First-principles data

RbGeTaS5 (space group P-1) was studied in r²SCAN+rVV10, where its formation energy relative to the convex hull equals 0.0 meV/atom, its energy of cohesion equals 4.58 eV/atom, its theoretical density equals 4.19 g/cm3 and its formation enthalpy with spin-orbit coupling equals -1.004 eV/atom. Measurements on RbGeTaS5 (triclinic) find a density of 4.149 g/cm³ (calculated from X-ray cell).
Within r²SCAN+rVV10, orthorhombic bismuth sulfide is found to have a Δa/a (%) per 1% ΔV/V of 0.59, a percent change in lattice parameter b per 1% change in volume of 0.13 and a relative change in cell parameter c (%) for a relative volume change of 1% of 0.28.
Within r²SCAN+rVV10, HoSI (space group Pmmn) (at 600 K) is found to have a median velocity of phonons carrying heat along the best-conducting direction of 1.3 km s⁻¹ and a median heat-carrier lifetime in the most thermally conductive direction of 4.0 ps.
Within r2SCAN, NiPdSi2 (space group P21/m) (at 300 K) is found to have an ω at 50% κ_ph accumulation of 68 cm⁻¹ and an ω at 90% κ_ph accumulation of 150 cm⁻¹.